Computed values

crystal; space group; system; theory; result; measured
Sb2O3; P2_1, No. 4; -; r2SCAN+rVV10; "density 5.63 g/cc; energy above the convex hull of competing phases 19 meV/atom; cohesive energy of the solid 4.26 eV atom⁻¹"; Sb2O3 (phase not stated): density = 5.75 g/cm³ (powder), cohesive energy = 4.14 eV per atom (heats of formation)
Ca3Ti2ON4; Immm; no spin; r2SCAN+rVV10; "density 3.51 g/cc; cohesive energy of the solid 5.83 eV atom⁻¹"; -
LiRh2Ge; Fm-3m; -; r2SCAN meta-GGA; "density 9.42 g/cc; energy above the convex hull of competing phases -200 meV/atom; cohesive energy of the solid 4.76 eV atom⁻¹; total density of states (TDOS) at E_F 0.25 per eV per atom"; -
Na4CuAuSb2; Pnnm, No. 58; -; r2SCAN+rVV10; "density 5.07 g/cc; energy above the convex hull of competing phases 9 meV/atom; cohesive energy of the solid 2.70 eV atom⁻¹"; -
Na4LiMg2AlF12; P2_1, No. 4; -; r2SCAN meta-GGA; "density 3.10 g/cc; energy above the convex hull of competing phases 7 meV/atom; cohesive energy of the solid 4.64 eV atom⁻¹"; -
Cs2MoO4; Cm; -; r2SCAN meta-GGA; "density 4.31 g/cc; cohesive energy of the solid 4.85 eV atom⁻¹"; Cs2MoO4 (orthorhombic, Pnma): density = 4.38 g/cm³ (298 K)
HfSeS2; Pm; -; r2SCAN+D4; "density 6.18 g/cc; energy above the convex hull of competing phases 33 meV/atom"; -
Na2FeAgAs2; P-4m2, No. 115; -; r2SCAN meta-GGA; "density 4.87 g/cc; energy above the convex hull of competing phases 46 meV/atom; cohesive energy of the solid 2.90 eV atom⁻¹"; -
BaGaH5; P6_3mc, No. 186; -; r2SCAN meta-GGA; "density 4.07 g/cc; cohesive energy of the solid 2.68 eV atom⁻¹"; -
BeGa2O4; P-3m1; -; r2SCAN meta-GGA; "density 5.54 g/cc; energy above the convex hull of competing phases 77 meV/atom; cohesive energy of the solid 5.24 eV atom⁻¹"; -
SrNbO3; Im-3, No. 204; -; r2SCAN meta-GGA; "density 5.79 g/cc; energy above the convex hull of competing phases 2 meV/atom; cohesive energy of the solid 6.44 eV atom⁻¹; total density of states (TDOS) at E_F 0.27 per eV per atom"; -
LaRh2Si2; I4/mmm, No. 139; -; r2SCAN meta-GGA; "density 7.55 g/cc; energy above the convex hull of competing phases -63 meV/atom; cohesive energy of the solid 5.96 eV atom⁻¹; total density of states (TDOS) at E_F 0.50 per eV per atom"; -
Mg2WMo2O8; Cmc2_1, No. 36; -; r2SCAN meta-GGA; "density 6.42 g/cc; energy above the convex hull of competing phases 3 meV/atom; cohesive energy of the solid 5.93 eV atom⁻¹"; -
Li2SrOBr2; Cmc2_1, No. 36; -; r2SCAN meta-GGA; "density 3.34 g/cc; energy above the convex hull of competing phases 99 meV/atom; cohesive energy of the solid 3.86 eV atom⁻¹"; -
Li4Ge5O12; I2_12_12_1, No. 24; -; r2SCAN meta-GGA; "density 4.78 g/cc; cohesive energy of the solid 4.83 eV atom⁻¹"; -
cubic CsSnI3; Pm-3m, No. 221; -; r2SCAN meta-GGA; "density 4.36 g/cc; energy above the convex hull of competing phases 14 meV/atom; cohesive energy of the solid 2.60 eV atom⁻¹"; -